crystal & space group & system & theory & remark & energy to form one repeat length of step edge [meV] & step line energy [meV/Å] \\
\hline
Co & P63/mmc & step along [-12-10] on the (10-10) surface, unreconstructed, terrace ending in a close pair of planes, one layer high, from the vicinal (40-41) surface with terraces 15.8 Å wide, lowest-energy edge termination in PBEsol, whose least coordinated atom is Co with 8 neighbours & LDA on rescaled PBEsol geometries & the same calculation in r2SCAN+rVV10 missed its lab check & 334 & 137.6 \\